| Formula | Symmetry | System | Method | Remark | Surface energy [J/m²] |
|---|---|---|---|---|---|
| Sc9Al3N2 | P-3m1 | (0001) surface | r2SCAN | - | 1.30 |
| Fe7Pt6 | R-3m | (10-17) surface | r2SCAN | - | 2.12 |
| Hf3TiO8 (105) surface | I-42m | - | r2SCAN | - | 1.50 |
| CdSnSbP (010) surface | Cc | - | r2SCAN | - | 0.53 |
| Ti4ZnN2 | Cmcm | (023) surface | r2SCAN | - | 2.17 |
| Sc5MgIn2 | P4/mmm | (001) surface | r2SCAN | - | 1.20 |
| NaSr4B3N6 | Im-3m | (110) surface | r2SCAN | - | 1.20 |
| Y2Ga (013) surface | Pnma | - | r2SCAN+rVV10 | - | 1.25 |
| ErMnAl | Imma | (001) surface | r2SCAN | - | 1.57 |
| CaNdAlO4 (021) surface | Cmcm | - | r2SCAN+rVV10 | - | 1.74 |
| Hf2Ni3P3 | Pnma | (103) surface, no spin | r2SCAN | perhaps lowered by a distortion | 1.66 |
| Ta8Mo (110) surface | I4/mmm | - | r2SCAN | - | 2.62 |
| P4S3 (201) surface | Pnma | - | r2SCAN+rVV10 | - | 0.15 |
| Cu2Al2Se3S | C2 | (11-1) surface | r2SCAN | - | 0.51 |
| Ti4Fe (210) surface | I4/m | - | r2SCAN | - | 2.00 |
| Zn2SiO5 (211) surface | Imm2 | - | r2SCAN | may be polar | 1.06 |
| SnH6S2Cl6 (221) surface | P2_13 | - | r2SCAN+rVV10 | perhaps lowered by a distortion | 0.17 |
| BeSnAsP | Cc | (20-1) surface | r2SCAN | - | 0.91 |
| AgMg2InSe4 (11-1) surface | Cm | - | r2SCAN+rVV10 | - | 0.50 |
| ZrAl3-type Pd3In (116) surface | I4/mmm | - | r2SCAN | - | 1.47 |
| LaCo2Ge2 | I4/mmm | (105) surface | r2SCAN | - | 1.23 |
| Ba4NdIr3O12 (20-1) surface | C2/m | - | r2SCAN | - | 1.00 |
| CaTh4Bi5 (010) surface | Immm | - | r2SCAN | - | 0.59 |
| KSr3Nb4O12 | Im-3m | (310) surface | r2SCAN | - | 1.45 |